When an O atom (neighbours Ga at 1.84 Å (which has 4 O), Ga at 1.88 Å (3 O), In at 2.16 Å (5 O); 2.53 Å from the defect) at an O vacancy holding one H (charge 0; as H on metal; the missing O was bonded to 2 In and 1 Ga; nearest metals Ga at 1.8 Å, In at 2.2 Å, In at 2.4 Å, Ga at 3.3 Å and Zn at 3.3 Å) in low-density a-InGaZnO4 model with ρ = 4.75 g·cm⁻³ is calculated with r2SCAN meta-GGA (remark: a learned potential made the glass; it may ionize in a larger cell; this form is never the stable one in HSE06), the s-orbital spin population in the atom's PAW sphere is 0.019 electrons and the spin-up minus spin-down p occupancy of the atom's PAW sphere is 0.044 electrons.